DFT results

When a defect pair of an O monovacancy and Al on the Hf site in hafnium dioxide (HfO2) (#29) (charge +2, spin 1/2, on the O site with 4 Hf at a mean 2.18 Å, about C1 symmetry, nucleus: Hf with 6 O at 2.00 to 2.20 Å, 3.24 Å from the atom with the most spin) is calculated with DD-PBE0 on HSE06 geometries (remark: the electron may be partly the host's own), the net spin on the atom (in its Voronoi cell) is -0.004 electrons.